Simulation summary

Crystal; Case; Theory; Remark; Result
In-Ga-O in the amorphous phase (In:Ga at. ratio 2:1); "In atom (neighbours O at 2.08, 2.13, 2.16 and 2.20 Å; H at 1.99 Å; nearest metal Ga at 3.04 Å; 1.99 Å from the defect) at an O vacancy holding one H (charge +1; as H on metal; the missing O was bonded to 4 In; nearest metals In at 2.1 Å, In at 2.1 Å, In at 2.4 Å, In at 2.5 Å and Ga at 3.4 Å)"; HSE06 on r²SCAN geometries; "such values missed their lab check, which had only other elements; a learned potential made the glass"; "¹¹⁵In quadrupole coupling C_Q (eQV_zz/h) -271 MHz; electric field gradient asymmetry parameter 0.18"
short-circuited Mo(110)/Hf0.5Zr0.5O2(001)/Mo(110) capacitor with a polar Pca2_1 film; 8 cation planes thick, ordered alloy, bcc Mo strained to fit the film, abrupt single-domain model, polarization counted from cubic fluorite, with 1/2 H added for each outermost cation at its top interface, at the bottom electrode; PBEsol on r²SCAN+rVV10 geometries; "the same calculation in r2SCAN+rVV10 missed its lab check; includes any change in the interface's bonding"; Φ_n(P away from electrode) − Φ_n(P toward electrode) 0.12 eV
restructured, hydroxylated tetragonal-phase SrTiO3(001) slab, SrO-terminated, with OH bridging pairs of Sr and lattice OH, with 5.0 HF per square nanometre adsorbed; lateral cell area of 1.21 nm²; r²SCAN+rVV10; "a rebuilt layer, which a real surface needn't reach; from a provisional projection"; "mean ICOHP per F–Sr bond, added F with 2 Sr neighbours -0.79 eV; mean BO(F–Sr) by ICOBI, added F bonded to 2 Sr 0.08"
a-HfO2/a-In2O3 interface with a nearby oxygen vacancy; site in the amorphous HfO2 film, 3.2 Å off interface 1, CN = 3 (Hf), electron chemical potential at the a-In2O3 VBM, with respect to O2 molecules; HISS; "one site in one model; the defect moves or rebonds away from this site; a nearby site is lower; a lower state of another sort isn't counted; a lower structure may be missing; not checked against measurements"; E_f (q = +2) -3.31 eV